r2SCAN+rVV10 run on single Fe adatom on bare CoSi2(111), ending in a Si-Co-Si trilayer finished: shortest distance to an Co atom at the transition state of the lowest-barrier hop = 2.22 angstrom, adatom height at the transition state of the easiest hop, relative to the clean surface's outermost atom = 1.40 angstrom, net Bader charge at the saddle point of the lowest-energy hopping path = 0.44 e, magnitude of the adatom's Hirshfeld spin moment at the transition state of the lowest-barrier hop = 3.34 μB